Computed values

Q: What does DFT-LDA give for a 2D sheet of HfS2Te2Zr (space group No. 10) (number of layers: 1)?
A: The computed electronic band gap is 0.00 eV.

Q: What does r2SCAN meta-GGA give for the H_i^{×} defect in AsCr3 (space group No. 223) (32-atom supercell, elemental reference states)?
A: The E_form is 0.93 eV.

Q: What does vdW-DF2 give for the (100) face of Cu8P (space group No. 139) (film thickness 11.3 Å)?
A: The computed electronic band gap is 0.00 eV.

Task: estimate the r2SCAN+SOC result for the V_Pt^{×} defect in Mo5Pt4 (space group No. 139) (supercell of 27 atoms, under molybdenum-rich conditions) (remark: doubtful: it includes the strain energy of another functional's geometry).
Answer: E_form 2.70 eV

Task: estimate the GGA-PBEsol result for TaTiW2 (space group No. 44).
Answer: E_f -0.06 eV atom⁻¹

Task: estimate the HSE06 hybrid DFT result for the (100) surface of Mg3ZnO4 (space group Imm2) (8.7 Å film).
Answer: electron affinity χ 2.18 eV

Task: estimate the vdW-DF result for the (101) face of ThCr2Si2-type As2BaRu2 (film thickness 11.8 Å).
Answer: density of states within about 0.2 eV of the Fermi energy 0.621 states/eV per atom

Task: estimate the HSE06 hybrid DFT result for the (010) face of BaMgSi (space group No. 62) (film thickness 9.5 Å).
Answer: computed minimum direct band gap 0.530 eV

Q: What does r2SCAN+D3(BJ)-ATM give for SrPd4Si (space group Pmma)?
A: The density of states within about 0.4 eV of the Fermi energy is 0.325 states/eV per atom.

Q: What does GGA-PBEsol give for the V_C^{×} defect (site 4 of 6) in C3Si2Ti (space group No. 8) (48-atom supercell)?
A: The total spin moment ms of the cell is 2 Bohr magnetons and the largest atomic spin magnetic moment is 0.362 Bohr magnetons.

Task: estimate the r2SCAN meta-GGA result for the (100) surface of Mn2Ga5 (space group P4/mbm) (13.0 Å film).
Answer: density of states within about 0.2 eV of the Fermi energy 0.411 states/eV per atom, spin polarisation in the vicinity of the Fermi level -13.25 % and largest atomic spin magnetic moment 3.374 Bohr magnetons

Q: What does BEEF-vdW give for the Sb_Te defect (site 3 of 4) in Cd5MgS2Te4 (space group No. 156) (1 in every 12 substituted) (remark: doubtful: the moment doesn't fit the electron count, so bands are partly filled on this k-mesh)?
A: The total spin moment ms of the cell is 0.549 Bohr magnetons and the largest atomic spin magnetic moment is 0.098 Bohr magnetons.

Task: estimate the OFR2 result for CsO4OsRb (space group No. 82).
Answer: E_f -1.36 eV atom⁻¹

Task: estimate the optB88-vdW result for the (11-20) face of Al4CuNi2 (space group No. 166) (film thickness 6.1 Å) (remark: doubtful: it includes the strain energy of another functional's geometry).
Answer: surface formation energy 1.59 J/m^2

Task: estimate the HSE06 hybrid DFT result for CNb6P2 (space group No. 12).
Answer: computed electronic band gap 0.00 eV

Task: estimate the HSE06 hybrid DFT result for BaZnIn6 (space group P4/mmm).
Answer: density of states within about 0.4 eV of the Fermi energy 0.266 states/eV per atom

Q: What does WC give for CoLa4Pd (space group No. 10) (remark: doubtful: it includes the strain energy of another functional's geometry)?
A: The ΔH_mix relative to La2Pd (R-3m) and La2Co (R-3m) is -13.70 meV/atom.

Q: What does GGA-PBEsol give for CoGe2La (space group No. 63)?
A: The cell volume per atom is 18.7 Å³/atom.

Task: estimate the PET-OMAD-S (machine-learned potential) result for Pd substituting for Ag in Sr6AgCu (space group P-31c) (1 in 4).
Answer: ΔE_sub -0.98 eV

Task: estimate the r2SCAN meta-GGA result for the Zn_Ga defect (4-fold site) in AlCa2Ga3Ir4 (space group No. 115) (1 in every 12 substituted).
Answer: ΔE_sub 0.73 eV

Q: What does optB88-vdW give for the V_Zn^{×} defect (next to 3 S and 1 Se) in Mg2S4SeZn3 (space group No. 8) (30-atom supercell) (remark: doubtful: the moment doesn't fit the electron count, so bands are partly filled on this k-mesh)?
A: The total spin moment ms of the cell is 1.44 Bohr magnetons and the largest atomic spin magnetic moment is 0.288 Bohr magnetons.

Q: What does rVV10 give for a 2D sheet of CuO4S (space group No. 11) (number of layers: 1) (remark: not the ground state)?
A: The electron affinity χ is 6.90 eV.

Q: What does r2SCAN meta-GGA give for Ba3ClInSe4 (space group No. 140)?
A: The computed widest gap in the density of states around EF is 2.847 eV and the computed E_LUMO − E_HOMO is 2.847 eV.

Q: What does MACE-MPA-0 (machine-learned potential) give for the Te_Se defect (4-fold site) in BiCuSe2 (space group No. 62) (1 in every 16 substituted)?
A: The ΔE_sub is 0.36 eV.

Task: estimate the r2SCAN meta-GGA result for the (101) surface of GdFe2B2 (space group I4/mmm) (10.0 Å film).
Answer: computed electronic band gap 0.00 eV

Q: What does TM give for the Co_Hf^{×} defect (next to 12 Co, 1 Fe and 3 Hf) in Co8FeHf3 (space group No. 160) (36-atom supercell)?
A: The density of states within about 0.4 eV of the Fermi energy is 1.103 states/eV per atom, the spin polarisation in the vicinity of the Fermi level is -48.38 %, the total spin moment ms of the cell is 36.56 Bohr magnetons and the largest atomic spin magnetic moment is 2.788 Bohr magnetons.

Task: estimate the r2SCAN+rVV10 result for the (100) face of FeGaNbNi (space group No. 119) (film thickness 5.8 Å).
Answer: E_vac − EF 4.34 eV

Task: estimate the r2SCAN+D3(BJ)-ATM+SOC result for a 2D sheet of Pd5SnTe2 (space group No. 139) (number of layers: 1).
Answer: density of states within about 0.2 eV of the Fermi energy 0.427 states/eV per atom

Task: estimate the r2SCAN meta-GGA result for the Ta_Hf defect in HfNb3O6 (space group No. 148) (1 in every 4 substituted).
Answer: total spin moment ms of the cell 1 Bohr magnetons and largest atomic spin magnetic moment 0.068 Bohr magnetons

Task: estimate the SOGGA result for PtCdAg3 (space group Cm) (remark: doubtful: it includes the strain energy of another functional's geometry).
Answer: ΔH_mix relative to PtAg4 (I4/m) and PtCd4 (I4/m) -46.41 meV/atom

Q: What does GGA-PBEsol give for the (001) surface of V11Ir (space group Immm) (6.2 Å film)?
A: The surface formation energy is 3.08 J/m^2.

Task: estimate the HSE12 result for the (010) face of HgNaSe (space group No. 12) (film thickness 8.0 Å).
Answer: computed electronic band gap 2.91 eV